Crystal; Space group; System; Theory; Remark; Result
CoCuAl2; Cmme; (110) surface, 4.2 Å film; PBE; -; specific surface energy 1.52 J/m2
Mo4Se3Te5; Pm; W substituting for Mo (site 3 of 4), 1 in 8; PBE; -; density of states within about 0.4 eV of the Fermi energy 0.355 states/eV per atom
HfZr3Se8; #164; -; PBE+D3(BJ); -; "a 7.469 angstrom; lattice parameter c 6.047 angstrom; crystal density 6.161 g/cm³; mean nearest-neighbour distance 2.675 angstrom; mean interlayer spacing ⟨d⟩ 6.047 angstrom"
BiSb5Se6Te3; -; sheet; PBE; -; formation enthalpy -0.21 eV atom⁻¹
Ta2WMo2; C2/m; (100) surface, 19.4 Å film; PBEsol; -; "mean nearest-neighbour distance 2.672 angstrom; geometric slab thickness excluding atomic radii 17.77 angstrom; separation of the closest pair of atoms 2.538 angstrom"
rutile-type MnF2; -; point defect Fe_Mn, 1 in every 8 substituted; HSE06; -; "calculated gap between the highest occupied and lowest unoccupied levels 3.594 eV; cell spin magnetic moment 1 Bohr magnetons; largest local spin magnetic moment μ_spin 4.632 Bohr magnetons"
InSbSeTe2; #160; freestanding sheet, 1-layer; PET-MAD-S 1.6+D3(BJ) (machine-learned potential); -; cleavage energy 0.38 J/m2
HfTaNbC3; #156; -; SCAN; -; density of states within about 0.4 eV of the Fermi energy 0.276 states/eV per atom
InGaAlAs3; #1; -; PBEsol; -; calculated gap between the highest occupied and lowest unoccupied levels 0.133 eV
GeBiSbTe4; #160; -; r²SCAN; doubtful: it includes the strain energy of another functional's geometry; formation enthalpy -0.13 eV atom⁻¹
BaPb3; #166; (0001) surface plane, d_slab = 5.7 Å; r²SCAN; doubtful: it includes the strain energy of another functional's geometry; specific surface energy 0.29 J/m2
RhGe; Pnma; (100) surface, 8.5 Å film; PBE; -; work function Φ 4.63 eV